With r²SCAN+rVV10, we obtain for the reaction O-H* + InCp → O-In* + CpH (InCp = (cyclopentadienyl)indium) on a-SiO2 (4.1 OH/nm²) (1.45 nm² supercell) (remark: this method missed its lab check on barriers; one patch of a glass that a learned potential made; the adsorbed and transition states count from slightly different forms of the surface; the slab has a lower form) an activation barrier from the adsorbed state of 0.84 eV.

Calculations on the reaction B(CH3)3(g) → B(CH3)2* + CH3* (dissociative adsorption) at two neighbouring rebonded atoms at a step's foot (bare Si and bare Si) on otherwise H-covered Si(001)-2×1 with rebonded SB steps (4.73 nm² cell) with rev-vdW-DF2//r²SCAN+rVV10 (remark: r2SCAN+rVV10 missed its lab check on barriers) yield an activation energy from the adsorbed state of 0.27 eV, a ΔE_TS with reactants at infinite separation as reference of -0.57 eV and a reverse activation energy of 1.74 eV.